1. Ge(111), with one H on each top Ge atom, reaction Ge-H* + InMe3 → Ge-InMe2* + CH4 (ligand exchange on a hydrogen-ended surface), 1.25 nm² cell: transition-state theory on r2SCAN+rVV10 (remark: not checked against measurements) lg(k/s⁻¹), adsorbed state → TS, at 300 °C 4.4, lg(k/s⁻¹), adsorbed state → TS, at 400 °C 5.5
2. β-Si3N4(0001) surface with 6.0 NH2/nm² and 6.0 NH/nm², reaction N-H* + Co(iPr-amd)2 → N-Co(iPr-amd)* + HiPr-amd (first ligand exchange; iPr-amd = N,N'-diisopropylacetamidinato), 1.50 nm² cell: transition-state theory on HSE06-D3(BJ)//r2SCAN+rVV10 (remark: r2SCAN+rVV10 missed its lab check on barriers; a higher saddle may lie on the way; the products lie above the transition state) lg(k/s⁻¹), adsorbed state → TS, at 100 °C 5.8, lg(k/s⁻¹), adsorbed state → TS, at 200 °C 7.1, lg(k/s⁻¹), adsorbed state → TS, at 300 °C 8.0, lg(k/s⁻¹), adsorbed state → TS, at 400 °C 8.6
3. amorphous SiO2 with a surface OH concentration of 4.1 × 10¹⁴ cm⁻², etch step (*O)2Si(OH)2 + HF(g) + HF(g) → (*O)SiF(OH)2 + *OH + HF(g) (HF breaking the Si-O back bond, with a second HF as the proton's relay), at a site where one Si atom starts bonded to O at 1.60, O at 1.63, O at 1.64, O at 1.64 Å, 1.45 nm² cell: transition-state theory on ωB97M-V//r2SCAN+rVV10 with a CCSD(T) cluster correction (remark: r2SCAN+rVV10 missed its lab check on barriers; a higher saddle may lie on the way; one patch of a glass that a learned potential made; one site of one small amorphous model; the surface is metastable, as it has a lower form) log10 of the rate coefficient in s⁻¹ for crossing the activation barrier from the adsorbed state, 25 °C -15.0, log10 of the rate coefficient in s⁻¹ for crossing the activation barrier from the adsorbed state, 250 °C -3.7, log10 of the rate coefficient in s⁻¹ for crossing the activation barrier from the adsorbed state, 600 °C 2.2
4. clean RuO2(110), etch step *OH + *OH → *O + H2O(g) (H2O forming from OH and a neighbouring OH; once the site has reacted with 2 HF), 1.18 nm² cell: transition-state theory on rev-vdW-DF2//r2SCAN+rVV10 (remark: not checked against measurements; its electronic state is in doubt; r2SCAN+rVV10's magnetism here may be an artefact; the initial surface may have a lower form; the products lie above the transition state) log10 of the rate constant for crossing the barrier (in s⁻¹) at 25 °C -17.8, log10 of the rate constant for crossing the barrier (in s⁻¹) at 250 °C -4.3, log10 of the rate constant for crossing the barrier (in s⁻¹) at 600 °C 3.0
5. clean InAs(110), reaction H2O → OH* + H* (dissociative adsorption), 1.57 nm² cell: transition-state theory on HSE06-D3(BJ)//r2SCAN+rVV10 (remark: r2SCAN+rVV10 missed its lab check on barriers) lg(k/s⁻¹), adsorbed state → TS, at 300 °C -0.6, lg(k/s⁻¹), adsorbed state → TS, at 400 °C 1.4
6. H-covered Si(001)-2×1, reaction Ga(CH3)3(g) + H* → Ga(CH3)2* + CH4(g) (exchange with a surface group; the two bonds swap partners) at a surface Ge atom next to Si, 2.36 nm² cell: transition-state theory on HSE06-D3(BJ)//r2SCAN+rVV10 (remark: not checked against measurements) log10(kf/s⁻¹) at 800 °C starting from the adsorbed pre-reaction complex 7.9, log10(kf/s⁻¹) at 1000 °C starting from the adsorbed pre-reaction complex 8.6
7. GaP(110), otherwise clean, reaction C2H5* + H* → C2H6(g) (recombinative desorption) at two bonded surface atoms (Ga-C2H5 and P-H), 1.25 nm² cell: transition-state theory on HSE06-D3(BJ)//r2SCAN+rVV10 (remark: r2SCAN+rVV10 missed its lab check on barriers; a higher saddle may lie on the way) log₁₀(k/s⁻¹) for barrier crossing at 400 °C -0.7, log₁₀(k/s⁻¹) for barrier crossing at 550 °C 1.8, log₁₀(k/s⁻¹) for barrier crossing at 700 °C 3.4
8. clean Pt(111), reaction C5H5* + H* → CpH (ligand's removal by adsorbed hydrogen; following CpH → C5H5* + H*), 1.07 nm² cell: transition-state theory on RPBE//r2SCAN+rVV10 (remark: not checked against measurements; its electronic state is in doubt) log10 of the rate constant in s⁻¹ at 100 °C 2.9, log10 of the rate constant in s⁻¹ at 200 °C 5.0, log10 of the rate constant in s⁻¹ at 300 °C 6.4, log10 of the rate constant in s⁻¹ at 400 °C 7.4
9. clean GaAs(110), reaction AsH2C(CH3)3(g) → AsHC(CH3)3* + H* (dissociative adsorption; AsHC(CH3)3 goes to the Ga atom and H to the As atom) at two bonded surface atoms (bare Ga and bare As), 1.35 nm² cell: transition-state theory on r2SCAN+rVV10 (remark: this method missed its lab check on barriers) lg(k/s⁻¹), adsorbed state → TS, at 400 °C 4.5, lg(k/s⁻¹), adsorbed state → TS, at 550 °C 6.0, lg(k/s⁻¹), adsorbed state → TS, at 700 °C 7.1
10. clean (010)-oriented β-Ga2O3 slab, ligand transfer O* + BF3 → O-BF2* + F*, which hands F to a top Ga atom (originally bonded to 3 O), 1.37 nm² cell: transition-state theory on r2SCAN+rVV10 (remark: not checked against measurements; the surface is metastable, as it has a lower form) log10 of the rate coefficient in s⁻¹ for crossing the activation barrier from the adsorbed state, 150 °C 10.8, log10 of the rate coefficient in s⁻¹ for crossing the activation barrier from the adsorbed state, 250 °C 11.3, log10 of the rate coefficient in s⁻¹ for crossing the activation barrier from the adsorbed state, 350 °C 11.6
11. hydroxylated α-Al2O3(0001), with 15.3 bridging OH per nm², reaction O-H* + Ge2H6 → O-GeH3* + GeH4 (first ligand exchange; GeH3 = germyl), 1.37 nm² cell: transition-state theory on rev-vdW-DF2//r2SCAN+rVV10 (remark: r2SCAN+rVV10 missed its lab check on barriers) log10(kf/s⁻¹) at 300 °C starting from the adsorbed pre-reaction complex -1.8, log10(kf/s⁻¹) at 400 °C starting from the adsorbed pre-reaction complex 0.2
12. H-covered Al0.5Ga0.5N(0001), reaction H* + H* → H2(g) (recombinative desorption) at two neighbouring top atoms (Ga-H and Ga-H), H on three top atoms in four, 1.02 nm² cell: transition-state theory on rev-vdW-DF2//r2SCAN+rVV10 (remark: r2SCAN+rVV10 missed its lab check on barriers; one random arrangement of the alloy) log₁₀(k/s⁻¹) for barrier crossing at 700 °C 2.2, log₁₀(k/s⁻¹) for barrier crossing at 900 °C 4.4, log₁₀(k/s⁻¹) for barrier crossing at 1100 °C 5.9